Computed values

Formula & System & Theory & Remark & Log10 of the prefactor in s⁻¹ (including the zero-point term, 900 °C) \\
\hline
hydrogenated amorphous silicon carbonitride (SiCN:H) with 39% H (modelled as Si36N22C28H54) & reaction Si-C + NH3 → Si-NH2 + H-C of one molecule with one Si-C bond, at one 1.9 Å bond picked as typical, with the attacked Si bonded to 1 N and 3 C, and the leaving C to 1 H and 3 Si at angles of 104°, 110° and 121° to the bond & transition-state theory on r²SCAN+rVV10 & not checked against measurements; the glass is a bond-switching model; no tunnelling or back reaction & 13.8 \\